bare TiN(100), reaction [C6H6N]* + RuCpEt(CO)2 → Et* + [C6H6N]Ru(C5H5)(CO)2 (RuCpEt(CO)2 = dicarbonyl(cyclopentadienyl)(ethyl)ruthenium) at a full inhibitor layer of aniline (bound by aniline → C6H6N* + ½ H2; 4.5 per nm²), 1.78 nm² cell / optB88-vdW//r2SCAN+rVV10 (remark: not checked against measurements; from a constrained structure, not a true saddle) / TS energy relative to separated reactants 5.68 eV / activation energy from the adsorbed state 6.28 eV
amorphous SiO2 with 4.1 OH per nm², MoCl5 adsorbed on a full inhibitor layer of (dimethylamino)dimethyl(octyl)silane (bound by SiMe2(nOct)(NMe2) + H* → SiC10H23* + C2H7N; 2.8 per nm²), 1.45 nm² cell, gas at 10 Pa / transition-state theory on HSE06-D3(BJ)//r2SCAN+rVV10 (remark: not checked against measurements; one patch of a glass that a learned potential made; the slab has a lower form; with estimated vibrations) / log10 of the equilibrium fractional coverage by the intact molecule at 400 °C, ignoring reactions -6.2
amorphous HfO2 with 6.7 OH per nm², HfCl4 adsorbed on a full inhibitor layer of methanethiol (bound by MeSH + OH* → CH3S* + H2O; 3.3 per nm²), less one molecule per cell,, 1.19 nm² cell, gas at 10 Pa / transition-state theory on optB88-vdW//r2SCAN+rVV10 (remark: not checked against measurements; one patch of a glass that a learned potential made; with estimated vibrations) / log10 of the equilibrium fractional coverage by the intact molecule at 250 °C, ignoring reactions 0.0
TiN(111) with a monolayer of O occupying the next N sites and an H:O ratio of 1:3 in that layer, versus amorphous SiO2 with 4.1 OH per nm², initial uptake of WCl5 with no inhibitor, precursor gas at 10 Pa / transition-state theory on r2SCAN+rVV10 (no better than guessing on published processes) (remark: this method missed its lab check on sticking probabilities; first steps on ideal surfaces, not a film's selectivity; one patch of a glass that a learned potential made; the slab has a lower form; this approach missed its lab check on selectivity; uptake on oxidised TiN may be too low) / log10(rate on oxidised TiN / rate on SiO2) at 250 °C -0.3 / log10(rate on oxidised TiN / rate on SiO2) at 400 °C -0.6 / log10(rate on oxidised TiN / rate on SiO2) at 550 °C -0.6
amorphous MoO3 with 4.1 OH/nm² (model of the native oxide on Mo), reaction O-H* + MoO2Cl2 → O-MoO2Cl* + HCl at a full inhibitor layer of ethanol (bound by EtOH + OH* → C2H5O* + H2O; 3.4 per nm²), surface cell area 1.46 nm² / ωB97M-V//r2SCAN+rVV10 (remark: not checked against measurements; from a constrained structure, not a true saddle; one patch of a glass that a learned potential made) / TS energy relative to separated reactants 0.37 eV / activation energy from the adsorbed state 1.11 eV / shift of the transition-state energy by the inhibitor, inhibited less uninhibited surface, each at its best site 0.05 eV
Mo(110) (clean surface), Mo(CO)6 adsorbed on a full inhibitor layer of 3-hexyne (bound by hexyne → C6H9* + ½ H2; 3.3 per nm²), at a gas pressure of 10 Pa, in a 1.54 nm² simulation cell / transition-state theory on rev-vdW-DF2//r2SCAN+rVV10 (remark: not checked against measurements; with estimated vibrations) / log10 of the equilibrium fractional coverage by the intact molecule at 250 °C, ignoring reactions -9.6
(0001)-oriented Ru with a (2×2) superstructure of hcp-bound O (one O per four surface Ru atoms), reaction [C4H9S]* + HfCl4 → Cl* + [C4H9S]HfCl3 at a full inhibitor layer of butanethiol (bound by BuSH → C4H9S* + ½ H2; 5.7 per nm²), surface cell area 1.76 nm² / rev-vdW-DF2//r2SCAN+rVV10 (remark: not checked against measurements) / reaction energy from the separated reactants to the separated products 1.66 eV
amorphous Al2O3 with 7.2 OH per nm², diethylzinc adsorbed on a full inhibitor layer of (dimethylamino)trimethylsilane (bound by SiMe3(NMe2) + H* → SiC3H9* + C2H7N; 2.7 per nm²), less one molecule per cell,, 1.11 nm² cell / r2SCAN+rVV10 (remark: not checked against measurements; one patch of a glass that a learned potential made; the slab has a lower form) / molecular ΔE_ads (negative for binding) -1.22 eV
(2×1)-O/W(110) with 1/2 ML of O at 3-fold sites, tetrakis(dimethylamido)hafnium adsorbed on a full inhibitor layer of aniline (bound by aniline → C6H6N* + ½ H2; 3.5 per nm²), at a gas pressure of 10 Pa, in a 1.70 nm² simulation cell / transition-state theory on optB88-vdW//r2SCAN+rVV10 (remark: not checked against measurements; with estimated vibrations) / log10 of the equilibrium fractional coverage by the intact molecule at 250 °C, ignoring reactions -8.4
wurtzite CoO(0001) with 5.7 bridging OH per nm² (a model of native cobalt oxide), reaction O-H* + RuCpEt(CO)2 → O-RuEt(CO)2* + CpH (RuCpEt(CO)2 = dicarbonyl(cyclopentadienyl)(ethyl)ruthenium), surface cell area 1.40 nm² / HSE06-D3(BJ)//r2SCAN+rVV10 (remark: not checked against measurements) / energy of the adsorbed products relative to the separated reactants 0.43 eV / reaction energy from the separated reactants to the separated products 0.57 eV / by-product desorption energy 0.14 eV
β-Si3N4(0001) with 6.0 OH and 6.0 NH per nm², carrying the product of O-H* + RuCpEt(CO)2 → O-Ru(C5H5)(CO)2* + C2H6, reaction Ru(C5H5)(CO)2* + H2 → RuH(CO)2* + CpH, at a gas pressure of 10 Pa, in a 1.50 nm² simulation cell / transition-state theory on rev-vdW-DF2//r2SCAN+rVV10 (remark: not checked against measurements; a lower path may exist; the slab has a lower form; with estimated vibrations) / base-10 logarithm of the per-site net rate in s⁻¹ at 150 °C, assuming no competing reactions -18.9 / base-10 logarithm of the per-site net rate in s⁻¹ at 250 °C, assuming no competing reactions -14.6 / base-10 logarithm of the per-site net rate in s⁻¹ at 350 °C, assuming no competing reactions -11.7 / base-10 logarithm of the per-site net rate in s⁻¹ at 450 °C, assuming no competing reactions -9.6
Co(0001) (clean surface), tetrakis(dimethylamido)hafnium adsorbed on a full inhibitor layer of butylphosphonic acid (bound by BuPO3H2 → PC4H10O3* + ½ H2; 5.4 per nm²), less one molecule per cell,, at a gas pressure of 10 Pa, in a 1.47 nm² simulation cell / transition-state theory on r2SCAN+rVV10 (remark: not checked against measurements; with estimated vibrations) / log10 of the equilibrium fractional coverage by the intact molecule at 250 °C, ignoring reactions -10.2
Pt(111) (clean surface), reaction Hf(MeCp)2Me(OMe) → C14H19HfO* + H* (by C-H scission; Hf(MeCp)2Me(OMe) = methoxo(methyl)bis(methylcyclopentadienyl)hafnium), at a gas pressure of 10 Pa, in a 1.07 nm² simulation cell / transition-state theory on rev-vdW-DF2//r2SCAN+rVV10 (remark: this method missed its lab check on sticking probabilities; assumes that the H is carried off; its electronic state is in doubt; with estimated vibrations) / base-10 logarithm of the per-site net rate in s⁻¹ at 150 °C, assuming no competing reactions 2.9 / base-10 logarithm of the per-site net rate in s⁻¹ at 250 °C, assuming no competing reactions 4.0 / base-10 logarithm of the per-site net rate in s⁻¹ at 350 °C, assuming no competing reactions 3.9 / base-10 logarithm of the per-site net rate in s⁻¹ at 450 °C, assuming no competing reactions 3.5
hydroxylated monoclinic ZrO2(-111), with 4.5 bridging OH per nm², tricarbonyl(cycloheptatriene)molybdenum adsorbed, 1.33 nm² cell / transition-state theory on ωB97M-V//r2SCAN+rVV10 (remark: not checked against measurements; a lower, reacted state exists; includes a rearrangement of the surface) / Arrhenius parameter Ea of molecular desorption at 250 °C 1.06 eV / log10 of the molecular desorption rate constant in s⁻¹ at 150 °C 6.0 / log10 of the molecular desorption rate constant in s⁻¹ at 250 °C 8.4 / log10 of the molecular desorption rate constant in s⁻¹ at 350 °C 10.0 / log10 of the molecular desorption rate constant in s⁻¹ at 450 °C 11.2
bare Cu(111), reaction SiH3(NSi2H6) → SiH2(NSi2H6)* + H* at a full inhibitor layer of butanethiol (bound by BuSH → C4H9S* + ½ H2; 6.1 per nm²), less one molecule per cell,, 1.48 nm² cell / r2SCAN+rVV10 (remark: not checked against measurements; from a constrained structure, not a true saddle; the top may be a constrained point on the way into the layer) / TS energy relative to separated reactants -0.05 eV / activation energy from the adsorbed state 0.43 eV / shift of the transition-state energy by the inhibitor, inhibited less uninhibited surface, each at its best site 1.24 eV
clean Co(0001) vs. amorphous SiO2 with 4.1 OH/nm², initial uptake of dichlorobis(cyclopentadienyl)hafnium with no inhibitor, precursor gas at 10 Pa / transition-state theory on r2SCAN+rVV10 (no better than guessing on published processes) (remark: this method missed its lab check on sticking probabilities; first steps on ideal surfaces, not a film's selectivity; one patch of a glass that a learned potential made; the reference surface relaxed to a lower form; the slab has a lower form; this approach missed its lab check on selectivity; uptake on Co(0001) may be too high; uptake on SiO2 may be too low) / decadic logarithm of the uptake rate ratio r(Co(0001))/r(SiO2) at 250 °C 3.0 / decadic logarithm of the uptake rate ratio r(Co(0001))/r(SiO2) at 350 °C 3.6
hydroxylated wurtzite ZnO(0001), with 5.6 bridging OH per nm², reaction O-H* + MoF6 → O-MoF5* + HF (with that O pulled off the surface in the product's settled form), 1.08 nm² cell / HSE06-D3(BJ)//r2SCAN+rVV10 (remark: not checked against measurements; the polar slab has an unscreened field) / energy of the adsorbed products relative to the separated reactants -2.82 eV / reaction energy from the separated reactants to the separated products -2.31 eV / ΔE_rxn (separated reactants → separated products, surface annealed) -2.66 eV / by-product desorption energy 0.51 eV
hydroxylated rutile SnO2(110), with 4.7 terminal OH and 4.7 bridging OH per nm², MoCl5 adsorbed on a full inhibitor layer of (dimethylamino)trimethylsilane (bound by SiMe3(NMe2) + H* → SiC3H9* + C2H7N; 2.3 per nm²), less one molecule per cell,, 1.29 nm² cell, gas at 10 Pa / transition-state theory on optB88-vdW//r2SCAN+rVV10 (remark: not checked against measurements; sensitive to the slab's thickness; with estimated vibrations) / log10 of the equilibrium fractional coverage by the intact molecule at 400 °C, ignoring reactions -2.7
clean NiSi(010) facet (space group No. 62 in the Pnma setting, shortest lattice vector b), reaction Hf(NMe2)4 → Hf(NMe2)3* + NMe2* (with further changes of bonds; Hf(NMe2)4 = tetrakis(dimethylamido)hafnium), at a gas pressure of 10 Pa, in a 1.13 nm² simulation cell / transition-state theory on r2SCAN+rVV10 (remark: this method missed its lab check on sticking probabilities; a lower path may exist; crowded by its periodic images; other bonds change too; the slab has a lower form) / Arrhenius activation energy referenced to the adsorbed state at 250 °C 1.00 eV / log10 of the first-order pre-exponential factor for reaction of the adsorbed species in s⁻¹ at 250 °C 13.6 / log10 of the surface reaction rate constant relative to the adsorbed state, k in s⁻¹, T = 250 °C 4.0 / log10 of the reverse rate constant in s⁻¹ at 250 °C 0.1 / log10(r_fwd / s⁻¹) per site at 250 °C, reverse reaction neglected 3.7
clean distorted cubic-phase TaN(100), tricarbonyl(2,3-dimethylbutadiene)ruthenium adsorbed, at a gas pressure of 10 Pa, in a 1.54 nm² simulation cell / transition-state theory on rev-vdW-DF2//r2SCAN+rVV10 (remark: not checked against measurements; a structure isn't fully relaxed; includes a rearrangement of the surface; its electronic state is in doubt; the adsorbed molecule has a nearly broken bond; the ideal slab's distortion is peculiar to this cell) / log10 of the equilibrium fractional coverage by the intact molecule at 250 °C, ignoring reactions 0.0
Rh(111) (clean surface), reaction [C5H14NSi]* + Hf(NMe2)4 → NMe2* + [C5H14NSi]Hf(NMe2)3* (Hf(NMe2)4 = tetrakis(dimethylamido)hafnium) at a full inhibitor layer of (dimethylamino)trimethylsilane (bound by SiMe3(NMe2) → SiC5H14N* + ½ H2; 2.0 per nm²), at a gas pressure of 10 Pa, in a 0.99 nm² simulation cell / transition-state theory on r2SCAN+rVV10 (remark: not checked against measurements; from a constrained structure, not a true saddle; r2SCAN+rVV10's magnetism here may be an artefact; the final products' energy is unknown; with estimated vibrations) / base-10 logarithm of the per-site net rate in s⁻¹ at 150 °C, assuming no competing reactions -39.8 / base-10 logarithm of the per-site net rate in s⁻¹ at 250 °C, assuming no competing reactions -33.5 / base-10 logarithm of the per-site net rate in s⁻¹ at 350 °C, assuming no competing reactions -29.2
a-Ta2O5, 4.7 OH·nm⁻², with O-Ru(C5H5)(CO)2* from CpRu(CO)2Et (O-H* + RuCpEt(CO)2 → O-Ru(C5H5)(CO)2* + C2H6), reaction Ru(C5H5)(CO)2* + H2 → RuH(CO)2* + CpH, surface cell area 1.27 nm² / ωB97M-V//r2SCAN+rVV10 (remark: not checked against measurements; one patch of a glass that a learned potential made; the slab has a lower form) / reaction energy from the separated reactants to the separated products 1.13 eV
hydroxylated hexagonal La2O3(0001), with 10.0 OH per nm², tricarbonyl(trimethylenemethane)ruthenium adsorbed on a full inhibitor layer of butanethiol (bound by BuSH + OH* → C4H9S* + H2O; 5.8 per nm²), less one molecule per cell,, 1.20 nm² cell, gas at 10 Pa / transition-state theory on ωB97M-V//r2SCAN+rVV10 (remark: not checked against measurements; the slab has a lower form; the surface has many forms, and lower ones may exist; with estimated vibrations) / log10 of the equilibrium fractional coverage by the intact molecule at 250 °C, ignoring reactions -7.8
GaN(0001) with three OH and one H2O per four surface Ga atoms, reaction O-H* + MoO2Cl2 → O-MoOCl2(OH)*, at a gas pressure of 10 Pa, in a 1.05 nm² simulation cell / transition-state theory on HSE06-D3(BJ)//r2SCAN+rVV10 (remark: r2SCAN+rVV10 missed its lab check on sticking probabilities; includes a rearrangement of the surface; other bonds change too; the polar slab has an unscreened field; the product can fall back, so it assumes a further step that takes 1 s; the slab has a lower form; with estimated vibrations) / base-10 logarithm of the per-site net rate in s⁻¹ at 150 °C, assuming no competing reactions -6.4 / base-10 logarithm of the per-site net rate in s⁻¹ at 250 °C, assuming no competing reactions -5.6 / base-10 logarithm of the per-site net rate in s⁻¹ at 350 °C, assuming no competing reactions -7.1 / base-10 logarithm of the per-site net rate in s⁻¹ at 450 °C, assuming no competing reactions -8.4